DFT results

Formula  Symmetry  System  Method  Remark  Result
K2YSbTe4  P2/m  neutral Y vacancy, 32-atom cell  sX-LDA  doubtful  net spin moment of the cell 3 μB
Y$_{2}$MnZrS$_{6}$  R3  neutral Zr$_\text{Y}$ defect (site 2 of 2), 30 atoms/cell  DFT-PBEsol  -  net spin moment of the cell 14 μB; largest spin moment on one atom 4.054 μB
InAl5N6  P3m1  C substituting for N (site 2 of 6), 16.7% C  DFT-PBEsol  doubtful  net spin moment of the cell 0.117 μB; largest spin moment on one atom 0.056 μB
perovskite copper selenite  -  Te$_\text{Se}$ defect, dopant: Te, 25%  PBEsol+D3(BJ)  -  net spin moment of the cell 4 μB; largest spin moment on one atom 0.591 μB
RbC2N2I3  Pmmn  Te substituting for I (1-fold site), 1 in 12  DFT-PBEsol  -  net spin moment of the cell 1 μB; largest spin moment on one atom 0.174 μB
ThNAt  P4/nmm  Ge$_\text{N}$ defect, 1/8 substitution  r2SCAN+rVV10  -  net spin moment of the cell 1 μB; largest spin moment on one atom 0.315 μB
CuSnAsS$_{4}$  Imma  neutral Cu$_\text{Sn}$ defect, 28 atoms/cell  r2SCAN+D3(BJ)-ATM  doubtful: the moment doesn't fit the electron count, so bands are partly filled on this k-mesh  net spin moment of the cell 1.463 μB; largest spin moment on one atom 0.412 μB
Cu2ZnSnSe4  I-42m  Hf substituting for Cu, 1 in 8  r2SCAN+rVV10  doubtful  net spin moment of the cell 0.996 μB
chalcopyrite copper aluminum diselenide  -  Ni$_\text{Cu}$ defect, dopant: Ni, 25%  v2-sregTM  -  net spin moment of the cell 1.004 μB; largest spin moment on one atom 0.846 μB
Zn2GeSi2O8  P-1  neutral Si vacancy, 26-atom cell  DFT-PBEsol  doubtful: it relaxed to a cell whose proportions differ from the given one's by over 8%  net spin moment of the cell 3.5 μB; largest spin moment on one atom 0.545 μB
Gd2SnS5  Pbam  Ca substituting for Gd, 1 in 8  DFT-PBEsol  doubtful  net spin moment of the cell 48.56 μB; largest spin moment on one atom 6.917 μB
stannite CZTS  -  W$_\text{Sn}$ defect, 1/5 substitution  optB86b-vdW  -  net spin moment of the cell 1.923 μB; largest spin moment on one atom 1.292 μB
NaBaBO$_{3}$  C2/m  N$_\text{O}$ defect (site 1 of 2), 1/24 substitution  DFT-r2SCAN  -  net spin moment of the cell 1 μB; largest spin moment on one atom 0.485 μB
ScGa$_{3}$Al$_{2}$N$_{6}$  R3  neutral Ga$_\text{i}$ defect, 48 atoms/cell  r2SCAN+rVV10  -  net spin moment of the cell 0.926 μB; largest spin moment on one atom 0.068 μB
KTaO3  Pm-3m  Al substituting for Ta, 1 in 8  LAK  -  net spin moment of the cell 2 μB; largest spin moment on one atom 0.215 μB
Ba2AlBiO6  Fm-3m  Ir substituting for Bi, 1 in 4  DFT (LDA)  doubtful: the moment doesn't fit the electron count, so bands are partly filled on this k-mesh  net spin moment of the cell 2.518 μB; largest spin moment on one atom 1.156 μB